First-principles data

With HSE06+TS (on r2SCAN+rVV10's structures), we obtain for AlGeTe (R-3m, #166) (scheme: MBD-FI, parts: layers) a HSE06+TS exfoliation energy of 19.0 meV Å⁻².
With HSE06+TS (on r2SCAN+D3's structures), we obtain for CdI2-type SiS2 (scheme: MBD, parts: layers) a HSE06+TS exfoliation energy of 20.7 meV Å⁻².
With HSE06+TS, we obtain for HfSeI (Pmmn) (scheme: MBD-FI, parts: layers) a HSE06+TS exfoliation energy of 21.8 meV Å⁻².
Calculations on BiS2 (C2/m) (scheme: MBD-FI, parts: layers) with HSE06+TS (on r2SCAN+D4's structures) yield a HSE06+TS exfoliation energy of 24.1 meV Å⁻².
With HSE06+TS (on r2SCAN+D4's structures), we obtain for HfTe3 (P21/m, #11) (scheme: MBD-FI, parts: layers) a HSE06+TS exfoliation energy of 28.7 meV Å⁻².